{"compound": "an adlayer of atomic F on N-terminated ε-TaN(10-11)", "system": "1.12 nm² cell", "method": "rev-vdW-DF2", "remark": "not checked against measurements; the surface itself rearranges", "mean formation energy per adsorbate (14.3 per nm², against F2(g)) [eV]": -4.05}
{"compound": "CH3C on Si-terminated t-MoSi2(112)", "system": "supercell area of 1.24 nm²", "method": "r2SCAN+rVV10//rev-vdW-DF2", "remark": "not checked against measurements; the surface itself rearranges; lies above a mixture of thinner and denser layers in rev-vdW-DF2", "mean formation energy per adsorbate (8.1 per nm², against CH4(g) and H2(g)) [eV]": 2.16}